Computed values

Formula & Case & Functional & Remark & Result \\
\hline
amorphous HfO$_2$ with 6.7 OH/nm² & dichlorobis(cyclopentadienyl)hafnium adsorbed on a full inhibitor layer of aniline (bound by aniline + OH* → C6H6N* + H2O; 4.2 per nm²), less one molecule per cell,, surface cell area 1.19 nm², p = 10 Pa & transition-state theory on optB88-vdW//r2SCAN+rVV10 & not checked against measurements; one patch of a glass that a learned potential made; with estimated vibrations & log10 of the equilibrium site occupancy (fraction of sites) by the intact molecule at 250 °C, neglecting reactions -4.0 \\
bare W(110) surface & tris(dimethylamino)silane adsorbed on a full inhibitor layer of aniline (bound by aniline → C6H6N* + ½ H2; 2.0 per nm²), less one molecule per cell,, surface cell area 1.48 nm², p = 10 Pa & transition-state theory on optB88-vdW//r2SCAN+rVV10 & not checked against measurements; with estimated vibrations & log10 of the equilibrium site occupancy (fraction of sites) by the intact molecule at 250 °C, neglecting reactions -4.0 \\
amorphous SiO2 with 4.1 OH per nm² & tetrakis(dimethylamido)hafnium adsorbed on a full inhibitor layer of 1,3-diisopropylimidazol-2-ylidene (bound by IiPr + H* → C9H17N2*; 0.7 per nm²), 1.45 nm² cell, gas at 10 Pa & transition-state theory on ωB97M-V//r2SCAN+rVV10 & not checked against measurements; one patch of a glass that a learned potential made; the slab has a lower form; with estimated vibrations & log10 of the equilibrium site occupancy (fraction of sites) by the intact molecule at 250 °C, neglecting reactions -4.4 \\
amorphous Al2O3 with 7.2 OH per nm² & MoO2Cl2 adsorbed on a full inhibitor layer of benzotriazole (bound by benzotriazole + OH* → C6H4N3* + H2O; 3.6 per nm²), 1.11 nm² cell, gas at 10 Pa & transition-state theory on rev-vdW-DF2//r2SCAN+rVV10 & not checked against measurements; one patch of a glass that a learned potential made; the slab has a lower form; with estimated vibrations & log10 of the equilibrium site occupancy (fraction of sites) by the intact molecule at 400 °C, neglecting reactions -10.3 \\
clean (100) surface of TiN & tetrakis(dimethylamido)zirconium adsorbed on a full inhibitor layer of aniline (bound by aniline → C6H6N* + ½ H2; 4.5 per nm²), surface cell area 1.78 nm², p = 10 Pa & transition-state theory on rev-vdW-DF2//r2SCAN+rVV10 & not checked against measurements; its electronic state is in doubt; with estimated vibrations & log10 of the equilibrium site occupancy (fraction of sites) by the intact molecule at 250 °C, neglecting reactions -10.3 \\
bare Mo(110) & trimethylindium adsorbed on a full inhibitor layer of (dimethylamino)trimethylsilane (bound by SiMe3(NMe2) → SiC5H14N* + ½ H2; 2.0 per nm²), less one molecule per cell,, 1.54 nm² cell, gas at 10 Pa & transition-state theory on r2SCAN+rVV10 & not checked against measurements; with estimated vibrations & log10 of the equilibrium site occupancy (fraction of sites) by the intact molecule at 250 °C, neglecting reactions -6.2 \\
a-Si$_3$N$_4$ with 4.3 NH$_2$/nm² and 4.3 NH/nm² & tetrakis(tert-butoxo)hafnium adsorbed on a full inhibitor layer of butanal (bound by butanal → C4H8O*; 0.9 per nm²), surface cell area 1.16 nm², p = 10 Pa & transition-state theory on ωB97M-V//r2SCAN+rVV10 & not checked against measurements; crowded by its periodic images; one patch of a glass that a learned potential made; the slab has a lower form; with estimated vibrations & log10 of the equilibrium site occupancy (fraction of sites) by the intact molecule at 250 °C, neglecting reactions -2.1 \\
hydroxylated monoclinic ZrO2(-111), with 4.5 bridging OH per nm² & MoO2Cl2 adsorbed on a full inhibitor layer of butanethiol (bound by BuSH + OH* → C4H9S* + H2O; 3.0 per nm²), less one molecule per cell,, 1.33 nm² cell, gas at 10 Pa & transition-state theory on HSE06-D3(BJ)//r2SCAN+rVV10 & not checked against measurements; with estimated vibrations & log10 of the equilibrium site occupancy (fraction of sites) by the intact molecule at 400 °C, neglecting reactions 0.0 \\
bare Ru(0001) surface & H2O adsorbed on a full inhibitor layer of hexafluoroacetylacetone (enol) (bound by Hhfac → C5HO2F6* + ½ H2; 2.5 per nm²), surface cell area 1.57 nm², p = 10 Pa & transition-state theory on r2SCAN+rVV10 & this method missed its lab check on layers' densities and losses; includes a rearrangement of the surface & log10 of the equilibrium site occupancy (fraction of sites) by the intact molecule at 250 °C, neglecting reactions -5.7 \\
bare Cu(111) & bis(ethylcyclopentadienyl)ruthenium adsorbed on a full inhibitor layer of methanesulfonic acid (bound by MeSO3H → CH3SO3* + ½ H2; 5.4 per nm²), less one molecule per cell,, 1.48 nm² cell, gas at 10 Pa & transition-state theory on r2SCAN+rVV10 & not checked against measurements; the reference layer relaxed to a lower form; with estimated vibrations & log10 of the equilibrium site occupancy (fraction of sites) by the intact molecule at 250 °C, neglecting reactions -7.1 \\
unpassivated, adsorbate-free p(2x2) Si$_{0.5}$Ge$_{0.5}$(100) with buckled surface dimers & (tert-butyl)phosphine adsorbed, surface cell area 1.22 nm², p = 10 Pa & transition-state theory on optB88-vdW//r2SCAN+rVV10 & not checked against measurements; one random arrangement of the alloy & log10 of the equilibrium site occupancy (fraction of sites) by the intact molecule at 250 °C, neglecting reactions 0.0 \\